First-principles data

formula & case & method & remark & out-of-plane translational kinetic energy of the H$_2$O group at time 13.3 fs [eV] & out-of-plane translational kinetic energy of the H$_2$O group at time 31.3 fs [eV] & out-of-plane translational kinetic energy of the H$_2$O group at time 56.8 fs [eV] & out-of-plane translational kinetic energy of the H$_2$O group at time 86.8 fs [eV] & out-of-plane translational kinetic energy of the H$_2$O group at time 122.8 fs [eV] & out-of-plane translational kinetic energy of the H$_2$O group at time 161.8 fs [eV] \\
\hline
amorphous Al$_2$O$_3$ bearing OH, in a rearranged configuration & recoil ejection of H2O from the surface, kick along the outward normal to the group H2O as a whole, which has 1 O-Al bond to the surface and whose O lies 1.98 Å below the highest atom, 1.11 nm² cell at 0 K, one trajectory after a recoil of 1.923 eV & r2SCAN molecular dynamics & may be off, as the trajectory didn't conserve energy well; a learned potential made the glass & 1.10 & 0.42 & 0.30 & 0.22 & 0.16 & 0.13 \\